First-principles data

When tetragonal Rh2PdAuNi4Ge4 (space group I4mm) (+1.6% isotropic strain within the (001) plane) is calculated with HSE, the density of states within about 0.4 eV of the Fermi energy is 0.203 states/eV per atom, the strain energy is 5.760 meV atom⁻¹ and the direction-averaged in-plane stress σip (positive for tension) is 4.136 GPa. We ran PET-OMAD-S (machine-learned potential) on A15 Mo3Ge and found that its VRH shear modulus G is 121.6 GPa, its E_VRH is 310.9 GPa, its c11 is 451.5 GPa, its c12 is 124.6 GPa, its c44 is 99.62 GPa and its polycrystalline Poisson's ratio ν (Hill average) is 0.278. We ran GGA-PBEsol on orthorhombic Li2H4O2BrI (space group Pmm2) ([001] axis strained uniaxially by +1%) and found that its cell volume per atom is 13.7 Å³ per atom. We ran LDA on cubic CeAu2Al (space group Fm-3m) (at the lattice parameters of CeAu2In) (remark: doubtful: the average over energy may be far from the value at the Fermi level itself, and can even change the other way) and found that its density of states within about 0.2 eV of the Fermi energy is 1.788 states/eV per atom. We ran GGA-PBEsol on cubic LaPdAs (space group F-43m) and found that its bulk modulus B0 is 94 GPa. We ran r²SCAN+rVV10 on tetragonal ZrCoGe2 (space group P4/nmm) and found that its enthalpy of formation is -0.54 eV/atom. We ran SevenNet-0 (machine-learned potential) on Heusler Co2FeSn (remark: without LO-TO splitting) and found that its highest-frequency Γ mode without LO–TO splitting is 210 cm⁻¹. When trigonal CdMg5S4Te2 (space group P3m1) is calculated with r²SCAN, the cell volume per atom is 26.5 Å³ per atom.